Simulation summary

Si0.5Ge0.5(100)-(2×1), with one Cl on each dimer atom, etch step (*Si)2SiCl2 + Cl2(g) → (*Si)SiCl3 + *SiCl (Cl2 breaking the Si-Si back bond; once the site has reacted with 1 Cl2), at the Si that starts bonded to Cl at 2.04, Cl at 2.06, Si at 2.33 and Si at 2.33 Å, whose 2.33 Å bond breaks, 1.22 nm² cell by r2SCAN+rVV10 (remark: includes the strain of a crowded layer; its k-points omit Γ, so the gap may be too wide; one random arrangement of the alloy) => energy of the highest occupied state of the initial slab, referenced to vacuum -6.28 eV, vacuum-aligned LUMO level of the starting slab -4.86 eV
α-cristobalite SiO2(101) surface with 4.9 single silanols/nm², etch step (*O)Si(CH3)3 + HF(g) + H2O(g) → *OH + H2O(g) + SiF(CH3)3(g) (HF breaking the last Si-O back bond, with H2O as the proton's relay), 1.63 nm² surface cell by r2SCAN+rVV10 => energy of the highest occupied state of the initial slab, referenced to vacuum -7.30 eV, vacuum-aligned LUMO level of the starting slab -1.37 eV, out-of-plane dipole change per cell at the transition state (relative to the surface before reaction, positive outwards) -0.40 e Å
Ge(111) with a monolayer of H (one on each outermost Ge atom), etch step (*Ge)GeH2(OH) + HCl(g) → *GeH + GeH2Cl(OH)(g) (HCl breaking the last Ge-Ge back bond), 1.25 nm² surface cell by r2SCAN+rVV10 (remark: its k-points omit Γ, so the gap may be too wide) => energy of the highest occupied state of the initial slab, referenced to vacuum -4.89 eV, vacuum-aligned LUMO level of the starting slab -3.41 eV, top of the slab's occupied states relative to vacuum at the end of the step, with any evolved gas removed -4.69 eV
clean AlN(11-20), neutral S atom on N's site, 1.07 nm² cell by r2SCAN+rVV10 (remark: its k-points omit Γ, so the gap may be too wide; the reference has a trapped carrier, so it depends on that one's depth) => highest occupied level of the slab (with S in the third atomic layer, relative to vacuum) -3.39 eV, lowest unoccupied level of the slab (with S in the third atomic layer, relative to vacuum) -2.49 eV, highest occupied level of the slab (with S in the fourth atomic layer, relative to vacuum) -3.35 eV, lowest unoccupied level of the slab (with S in the fourth atomic layer, relative to vacuum) -2.51 eV
fluorinated TiO2(101) (anatase) bearing 5.2 terminal F/nm² and 5.2 bridging F/nm², etch step *TiF + *O + HF(g) + HF(g) → *TiF-F + *O-H + HF(g), where F is shared with Ti (HF splitting its H-F bond over TiF and O, with a second HF as the proton's relay), at a site with one Ti that starts bonded to O at 1.86, O at 1.93, O at 1.93, O at 1.96, O at 2.00 and F at 1.98 Å, 1.16 nm² cell by r2SCAN+rVV10 => energy of the highest occupied state of the initial slab, referenced to vacuum -9.69 eV, vacuum-aligned LUMO level of the starting slab -6.76 eV, top of the slab's occupied states relative to vacuum at the end of the step, with any evolved gas removed -9.56 eV, E_LUMO of the reacted slab (E_vac = 0, any gas product removed) -6.63 eV
hydroxylated bixbyite In2O3(111), with 3.4 bridging OH per nm², reaction O-InMe2* + N2O → O-InMe(OMe)* + N2 (oxidant's insertion; following O-H* + InMe3 → O-InMe2* + CH4; the grafted In is bonded to one O and one OH of the surface), 1.78 nm² supercell by r2SCAN+rVV10 => energy of the slab's highest occupied state with respect to vacuum prior to reaction -5.96 eV, E_LUMO − E_vac of the slab before reaction -4.26 eV, surface-normal dipole of the simulation cell at the TS minus that of the surface before reaction (positive outwards) -0.09 e Å, Hirshfeld partial charge of the reacting In at the TS 0.53 e
Si(110) with a monolayer of H (one on each outermost Si atom), etch step (*Si)(*SiH)2Si(OH) + H2O(g) + NH3(g) → (*SiH)2Si(OH)2 + *SiH + NH3(g) (H2O breaking the Si-Si back bond, with NH3 as the proton's relay), 1.25 nm² surface cell by r2SCAN+rVV10 (remark: its k-points omit Γ, so the gap may be too wide) => energy of the highest occupied state of the initial slab, referenced to vacuum -5.38 eV, vacuum-aligned LUMO level of the starting slab -3.31 eV, top of the slab's occupied states relative to vacuum at the end of the step, with any evolved gas removed -5.19 eV, E_LUMO of the reacted slab (E_vac = 0, any gas product removed) -3.09 eV
β-phase Si3N4(0001) at coverages of 6.0 NH2 nm⁻² and 6.0 NH nm⁻², reaction Ga-N-H* + SiH2I2 → Ga-N-SiH2I* + HI (next cycle's ligand exchange; following N-H* + GaMe3 → N-GaMe2* + CH4 and then N-GaMe2* + NH3 → N-GaMe(NH2)* + CH4 and then N-GaMe(NH2)* + NH3 → N-Ga(NH2)2* + CH4; the grafted Ga is bonded to one N and one NH2 of the surface), 1.50 nm² supercell by r2SCAN+rVV10 => energy of the slab's highest occupied state with respect to vacuum prior to reaction -4.48 eV, E_LUMO − E_vac of the slab before reaction -0.73 eV, top of the slab's occupied states referenced to vacuum after the step once any gaseous product has left -4.85 eV, post-reaction slab LUMO (vs. vacuum, any volatile product removed) -1.01 eV
amorphous InGaZnO4 with a surface OH density of 6.9 nm⁻², reaction OH* + H2O2 → OOH* + H2O (surface group's replacement), 1.16 nm² supercell by r2SCAN+rVV10 (remark: one patch of a glass that a learned potential made) => energy of the slab's highest occupied state with respect to vacuum prior to reaction -5.88 eV, E_LUMO − E_vac of the slab before reaction -4.02 eV, surface-normal dipole of the simulation cell at the TS minus that of the surface before reaction (positive outwards) -0.34 e Å
H-covered 4H-SiC(11-20), neutral O atom on C's site, 1.07 nm² cell by r2SCAN+rVV10 (remark: includes a rearrangement of the surface; its k-points omit Γ, so the gap may be too wide) => E_HOMO − E_vac of the slab with O in the top atomic layer -5.25 eV, LUS of the slab with O in the top atomic layer vs. E_vac -1.84 eV, top of the occupied states of the slab with O in the second atomic layer, relative to vacuum -4.91 eV, E_LUMO of the slab with O in the second atomic layer, referenced to the vacuum level -2.06 eV
4H-SiC(0001) with every top-layer Si capped by one H, reaction Si-H* + AlMe3 → Si-AlMe2* + CH4 (ligand exchange on a hydrogen-ended surface), 0.98 nm² supercell by r2SCAN+rVV10 (remark: on the hexagonally stacked one of this polytype's two terraces) => energy of the slab's highest occupied state with respect to vacuum prior to reaction -6.13 eV, E_LUMO − E_vac of the slab before reaction -3.29 eV, surface-normal dipole of the simulation cell at the TS minus that of the surface before reaction (positive outwards) 0.15 e Å
hydroxylated monoclinic HfO2(-111), with 2.3 terminal OH and 2.3 bridging OH per nm², reaction O-H* + Si2H6 → O-SiH3* + SiH4 (first ligand exchange), 1.31 nm² cell by r2SCAN+rVV10 => energy of the slab's highest occupied state with respect to vacuum prior to reaction -7.02 eV, E_LUMO − E_vac of the slab before reaction -2.18 eV, top of the slab's occupied states referenced to vacuum after the step once any gaseous product has left -7.12 eV, post-reaction slab LUMO (vs. vacuum, any volatile product removed) -2.30 eV